Simulation summary

1. copper (Cu) (#225), freestanding 3.1 nm (111) film, slab of 15 atomic layers, ordered N adlayer (9 atoms/nm²) on the top surface: DFT-r2SCAN (remark: this method missed its lab check on elements' work functions; the adsorbed layer is unstable against desorbing as molecules) work function (mean of the top and bottom faces) 5.74 eV
2. Si(100)-(2×1), with one H on each dimer atom, TiBr4 adsorbed, 1.18 nm² cell: rev-vdW-DF2//r2SCAN+rVV10 (remark: not checked against measurements) molecular adsorption energy (negative if bound) -0.38 eV
3. bare GaAs(110), surface Ga atom (bonded to 3 As, and to C of the adsorbate; 0.1 Å below the adsorbate-free surface's top heavy atom) beside reacted InMe3 (split into C2H6In (on As) and CH3 (on Ga)), coverage 0.74 per nm²: PBEsol ΔSCF on r2SCAN+rVV10 geometries (remark: its lab check passed, but had no case like this; its calibration, in a metal, may not carry over; other products may be lower) core-level Ga 2p3/2 binding energy (from the vacuum level of the adsorbate-free surface, calibrated to one measured line) 1121.28 eV
4. amorphous Si3N4 with 4.3 NH2 and 4.3 NH per nm², reaction BuSH → SBu* + H* (by S-H scission, opening one of the surface's Si-N bonds; BuSH = butanethiol), 1.16 nm² cell, gas at 10 Pa: transition-state theory on rev-vdW-DF2//r2SCAN+rVV10 (remark: this method missed its lab check on sticking probabilities; its edge-sharing tetrahedra may be unusually reactive; one patch of a glass that a learned potential made; the product can fall back, so it assumes a further step that takes 1 s; the slab has a lower form; with estimated vibrations) log10 of the net rate per site in s⁻¹, ignoring competing reactions (150 °C) -7.5, log10 of the net rate per site in s⁻¹, ignoring competing reactions (250 °C) -8.8, log10 of the net rate per site in s⁻¹, ignoring competing reactions (350 °C) -9.7, log10 of the net rate per site in s⁻¹, ignoring competing reactions (450 °C) -10.3
5. dissociative ionization of gaseous WF₂(NH₂) to WF₂⁺ + NH₂ + 2e⁻ by electron impact: PBE0-D3(BJ)//ωB97X-D3(BJ) (remark: not checked against measurements; a ground state's spin is unsure) thermochemical threshold energy at 0 K 12.27 eV
6. a-In–Ga–Zn–O with cation ratio In:Ga:Zn = 1:3:6, O atom (bonded to 4 Zn; 3.67 Å from the defect) at an O vacancy holding one H (charge +1; as H on metal; the missing O was bonded to 1 Ga and 3 Zn; nearest metals Zn at 1.8 Å, Zn at 1.9 Å, Zn at 2.3 Å, Ga at 2.8 Å and Zn at 3.3 Å): LAK on r2SCAN geometries (remark: such values missed their lab check; a learned potential made the glass) quadrupole coupling C_Q of ¹⁷O 2.49 MHz
7. bare Ru(0001), reaction Ta(NMe2)5 → Ta(NMe2)4* + NMe2* (Ta(NMe2)5 = pentakis(dimethylamido)tantalum) at a full inhibitor layer of (dimethylamino)trimethylsilane (bound by SiMe3(NMe2) → SiC5H14N* + ½ H2; 1.9 per nm²), 1.57 nm² cell: rev-vdW-DF2//r2SCAN+rVV10 (remark: not checked against measurements; the inhibitors move aside, over an unknown barrier) transition-state energy (relative to the separated reactants) 2.17 eV, activation barrier (from the adsorbed state) 2.71 eV, shift of the transition-state energy by the inhibitor (inhibited less uninhibited surface, each at its best site) 3.77 eV
8. perovskite superlattice with SrTiO₃ and CaHfO₃ layered parallel to the (111) plane, 2 and 2 cation planes in turn, stress-free, space group R3: HSE06 on r2SCAN+rVV10 geometries (remark: not checked against measurements) theoretical band gap 4.65 eV
9. gas-phase reaction CrO2Br2 → CrO2Br + Br: CCSD(T)//PBE0-D3(BJ) (remark: the program warned about an electronic state; a large T1 diagnostic) bond dissociation enthalpy at 298 K 239.6 kJ/mol
10. the Ru vacancy on Ru/Si-terminated Pnma Ru2Si(010), ideal cut: RPBE + transition-state theory with r2SCAN vibrations (remark: the same calculation in r2SCAN missed its lab check on pure metals' adatoms; a lower path may exist; this ideal face wouldn't be stable in equilibrium) log10 of the defect's own diffusion coefficient in cm²/s at 300 °C (across [100]) -18.5, log10 of the surface mass-transport diffusivity δD in cm³/s at 100 °C (across [100], stoichiometric crystal) -45.6, log10 of the surface mass-transport diffusivity δD in cm³/s at 300 °C (across [100], stoichiometric crystal) -32.7, log10 of the surface mass-transport diffusivity δD in cm³/s at 400 °C (across [100], stoichiometric crystal) -29.1
11. B–N bond cleavage in B(OH)₂-NHSiH₃ (a cluster model of SiBN) by OH⁻ in aqueous solution, 3 additional explicit H₂O, etchant at 1 mol L⁻¹, associative reaction path: LC-ωPBE-D3(BJ)/SMD//B3LYP-D4 (remark: this method missed its lab check; the change with temperature is unreliable) log10 of the Eyring rate per bond in s⁻¹ (80 °C, 1 mol/L of etchant) 2.3
12. elementary step *HCN → *CN + *H on tetragonal-phase MoSi₂(110) with mixed Mo/Si termination: RPBE//rev-vdW-DF2 (remark: not checked against measurements) reaction energy (each species adsorbed separately) 0.99 eV
13. a-GaZnO (Ga:Zn = 5:1), Ga atom (bonded to 4 O; 3.49 Å from the defect) at an O vacancy holding one H (charge +1; as H on metal; the missing O was bonded to 3 Ga; nearest metals Ga at 1.7 Å, Ga at 1.8 Å, Ga at 2.2 Å, Ga at 3.5 Å and Ga at 3.5 Å): LAK on r2SCAN geometries (remark: such values missed their lab check; a learned potential made the glass) quadrupole coupling C_Q of ⁷¹Ga -15.3 MHz
14. free-standing brookite TiO₂(100) slab with 6 cation layers, indexed with a = 9.2 Å, b = 5.4 Å, c = 5.1 Å, coverage of 1 NH₃ per 28 Å² on each surface: r2SCAN on r2SCAN+rVV10 geometries (remark: not checked against measurements) surface energy (mean of both faces, relative to the crystal and free NH3 at 0 K) 0.37 J/m2, energy change from the bare film (per NH3 taken up, negative if favorable) -1.365 eV
15. dissociative electron attachment to gas-phase PtOBr yielding PtO⁻ + Br: CCSD(T)//ωB97X-D3(BJ) (remark: not checked against measurements; some of this molecule's thresholds have a large triples correction; a ground state's spin is unsure) thermochemical threshold energy at 0 K 0.59 eV
16. α-cristobalite SiO2(101) with 4.9 single silanols per nm², O atom (in C9H17HfN2O3; bonded to 2 O) of the adsorbed product of the step O-Hf(C5H5)(NMe2)2* + O3 → O-Hf(C5H5)(NMe2)(NMeCH2-OOOH)* (earlier: HfCp(NMe2)3 binds at O-H and loses NMe2 as HNMe2), coverage 0.61 per nm²: PBEsol ΔSCF on r2SCAN+rVV10 geometries (remark: its lab check passed, but had no case like this; the product may have lower forms; less sure, as electrons probably drifted into a level that the hole pulls down) core-level O 1s binding energy (from the vacuum level of the adsorbate-free surface, calibrated to one measured line) 540.76 eV, core-level O 1s binding-energy shift (relative to the substrate's own line) 2.81 eV
17. reaction Al(CH3CH(CH2)CH3)(Cp)* → Al(CH3CH(CH2)CH3)* + (Cp)* on Al-terminated Al3Ta(110): optB88-vdW//rev-vdW-DF2 (remark: the same calculation in rev-vdW-DF2 missed its lab check) activation barrier from the adsorbed reactant 0.57 eV
18. a-In–Ga–Zn–O with cation ratio In:Ga:Zn = 3:2:1, H atom (of a hydroxyl; nearest O at 1.028 and 1.47 Å; its O has Ga at 1.92 Å (which has 5 O), In at 2.26 Å (6 O), In at 2.54 Å (6 O)) at interstitial H (charge -1; as a hydroxyl; nearest metals Ga at 2.3 Å, Zn at 2.5 Å, Ga at 2.6 Å, In at 2.8 Å and In at 2.8 Å): LAK on r2SCAN geometries (remark: such values missed their lab check, which had only other elements; a learned potential made the glass; metals trap two of the electrons, and in HSE06 such forms are almost never as stable as charge +1; includes a lasting rearrangement of the glass) quadrupole coupling C_Q of ²H 0.133 MHz, field-gradient asymmetry η 0.07
19. orthorhombic Hf₀.₅Zr₀.₅O₂(100)/amorphous SiO₂ stack, interstitial H (charge -1; 0.4 Å into the amorphous SiO2 from the interface; nearest its centre are H at 0.0 Å, Si at 1.6 Å and Zr at 2.1 Å) in a stack: PBEsol on HSE06 geometries (remark: atoms' shifts narrowly missed their lab check; one small model of the interface; the alloy is an ordered stand-in) initial-state Si 2p binding-energy shift caused by the defect (one atom 3.6 Å from the defect's centre, the higher in value of 2 sorts there) -0.26 eV, initial-state O 1s binding-energy shift caused by the defect (mean over 2 atoms 3.7 Å from the defect's centre) -0.20 eV, initial-state O 1s binding-energy shift caused by the defect (one atom 3.8 Å from the defect's centre) -0.22 eV
20. amorphous InGaZnO₄ bearing 6.9 OH groups per square nanometer, Si atom (in H8NSi3; bonded to 2 H and N, and to O of the surface) of reacted trisilylamine (split into H8NSi3 (on O) and H (on Ga)), adsorbed at a surface density of 0.86 × 10¹⁴ per cm²: r2SCAN+rVV10 (remark: one small patch, and a learned potential made the glass; the surface is metastable, as it has a lower form; other products may be lower) bond length Si-H 1.49 Å, bond length Si-N 1.73 Å, bond length Si-O (to the surface) 1.64 Å, height above the adsorbate-free surface's top heavy atom 0.9 Å
21. decomposition of adsorbed SiH₃OC(CF₃)(CHC(CF₃)(O)) to adsorbed hfac and SiH₃ on Rh(211), hfac: hexafluoroacetylacetonate: RPBE//rev-vdW-DF2 (remark: not checked against measurements; a bond is so stretched that an adsorbate may be little more than its pieces) reaction energy (each species adsorbed separately) -1.19 eV
22. pristine W(110), one impact of a neutral 15 eV Ar atom, normal incidence, aimed 0.1 Å from the topmost W atom, impact parameters 0.10 Å to top-layer W and 1.48 Å to W lying 2.1 Å below the top, slab temperature 0 K: r2SCAN molecular dynamics (remark: one trajectory, not a mean) kinetic energy of the atoms that stay (at the run's end, after 169 fs) 3.02 eV, gain in potential energy (at the run's end, after 169 fs) 3.96 eV, energy carried off by the damping that stands for the surrounding solid (at the run's end, after 169 fs) 0.07 eV
23. PO_ads → O_ads + P_ads on CoSi₂(111), Si-terminated: harmonic transition-state theory on rev-vdW-DF2 (remark: this method missed its lab check on barriers) log10 of the forward rate constant in s⁻¹ (200 °C) 3.8, log10 of the forward rate constant in s⁻¹ (300 °C) 5.4, log10 of the forward rate constant in s⁻¹ (400 °C) 6.5, log10 of the backward rate constant in s⁻¹ (300 °C, per site at unit coverages) 9.4
24. antiparallel bilayer ZrSe₂ with AbC AcB stacking, under -4% biaxial strain, stacking listed bottom to top, anions in uppercase: rev-vdW-DF2 with spin-orbit coupling (remark: not checked against measurements; rough, as the gap is nearly or fully closed) mean electrostatic potential at the upper layer's atoms minus the lower's -0.7 mV
25. gas-phase dissociation AlH2(iBu)⁻ → AlH(iBu)⁻ + H: ωB97M-V//ωB97X-D3(BJ) (remark: not checked against measurements) dissociation energy at 0 K 2.69 eV
26. initially clean amorphous HfO₂ with 5.0 O atoms per nm² each replaced by 2 F, removal of one surface atom as HfF4(g), 1.20 nm² surface cell: rev-vdW-DF2//r2SCAN+rVV10 (remark: not checked against measurements; a rebuilt layer, which a real surface needn't reach; an upper bound; one patch of a glass that a learned potential made) removal energy (at the easiest site found, with any ligands taken from the surface) 2.84 eV
27. Si0.5Ge0.5(100)-(2×1), with one H on each dimer atom, reaction Si-H* + ZnEt2 → Si-ZnEt* + C2H6 (ligand exchange on a hydrogen-ended surface), 1.22 nm² cell: r2SCAN+rVV10 (remark: one random arrangement of the alloy) H-C distance at the transition state (a bond that the reaction forms) 1.60 Å, Zn-Si distance at the transition state (a bond that the reaction forms) 2.63 Å, Si-H distance at the transition state (a bond that the reaction breaks) 1.91 Å, Zn-C distance at the transition state (a bond that the reaction breaks) 2.15 Å, lower bound on the transition state's imaginary frequency 1198 cm-1
28. capacitor at V = 0 (film: wurtzite GaN (0001), both electrodes: TiC (111) with C termination), 8 cation layers thick, rock-salt TiC strained to match the film, single domain: PBEsol on r2SCAN+rVV10 geometries (remark: the same calculation in r2SCAN+rVV10 missed its lab check; an interface reacted; a band edge is near the Fermi level in r2SCAN+rVV10, so carriers may spill into the film; includes any change in the interface's bonding) change in the electron barrier on polarization switching (pointing away from the electrode minus toward it) -1.51 eV
29. Si(NH₂)₃–N(CH₃)SiH₃ + H2O (aqueous Si–N cleavage assisted by H₃PO₄, SiCN cluster model), 3 additional explicit H₂O, etchant at 1 mol L⁻¹, associative reaction path: r2SCAN-D4/SMD//B3LYP-D4 (remark: this method missed its lab check; the change with temperature is unreliable; probably overstates the barrier, as another protonated group would leave first; rough, as its top isn't a saddle; B3LYP-D4 and ωB97M-V disagree, so the saddle may be misplaced; ωB97M-V's Si-N barriers are far below those from measured etch rates) log10 of the Eyring rate per bond in s⁻¹ (80 °C, 1 mol/L of etchant) 2.4, log10 of the Eyring rate per bond in s⁻¹ (160 °C, 1 mol/L of etchant) 4.3
30. the gas-phase oxygen transfer WOF4 + CO → WF4 + CO2: transition-state theory with Eckart tunneling on PW6B95-D3(BJ)//ωB97X-D3(BJ) (remark: the same calculation in ωB97M-V missed its lab check on rates; part of the path wasn't followed, so the barrier may be higher; a far lower saddle may exist) log10 of the rate constant in cm³ molecule⁻¹ s⁻¹ (100 °C, high-pressure limit) -36.1, log10 of the rate constant in cm³ molecule⁻¹ s⁻¹ (200 °C, high-pressure limit) -31.3, log10 of the rate constant in cm³ molecule⁻¹ s⁻¹ (300 °C, high-pressure limit) -28.2, log10 of the rate constant in cm³ molecule⁻¹ s⁻¹ (400 °C, high-pressure limit) -26.0
31. H at the Ir(111)/β-Si₃N₄(0001) coincidence interface, Γ = 1/1.60 atoms/nm², 25:3 interface supercell, twisted by 30°, Si₃N₄ lattice strained 3.2% and 3.2%: DFT-r2SCAN (remark: not checked against measurements; an idealized interface, with no sites tried inside the Si3N4; includes a transfer of charge that parted faces wouldn't have) free-surface segregation energy from an interstitial site in bulk Ir (negative if bound) (solute on the Si3N4 fracture surface) -2.14 eV
32. V₄Zn₅ (#139): RPBE//rev-vdW-DF2 (remark: not checked against measurements) formation energy -0.04 eV/atom